crystal	system	theory	remark	z − z(top heavy atom of the adsorbate-free surface) [angstrom]
bare (101̄0) face of GaN	Cl atom (bonded to Si, and to Ga of the surface; Cl-Si 2.13 Å, Cl-surface Ga 2.53 Å; one of 2 alike) of intact adsorbed Si2Cl6, coverage = 1.01/nm2	r2SCAN+rVV10	partly dissociated, with a bond stretched by over 18%; at best metastable, as a reacted form is lower	2.3